LaNbCo4 (F-43m) / TM / electronic DOS in a window of about ±0.2 eV centered on the Fermi energy 1.306 states/eV per atom
WGe2 (I4/mmm, #139), biaxial ε∥ = -1.2%, (110) plane / PBEsol+D3(BJ)+SOC / electronic DOS in a window of about ±0.2 eV centered on the Fermi energy 0.257 states/eV per atom / average band velocity magnitude at EF 4.384 10⁵ m/s
L21 MnCo2Sn, biaxial ε∥ = +1%, (111) plane / BLYP / electronic DOS in a window of about ±0.2 eV centered on the Fermi energy 0.314 states/eV per atom / average band velocity magnitude at EF 5.581 10⁵ m/s / spin polarization P close to the Fermi level 83.42 % / maximum spin magnetic moment on a single atom 3.123 μB; vs measured: unstrained MnCo2Sn (L2_1, Fm-3m): ordered moment 4 μB (for Mn)
Mn5Ir4 (I4/mmm) / v2-sregTM (remark: not the ground state; doubtful) / electronic DOS in a window of about ±0.2 eV centered on the Fermi energy 0.654 states/eV per atom / spin polarization P close to the Fermi level 45.31 % / maximum spin magnetic moment on a single atom 2.724 μB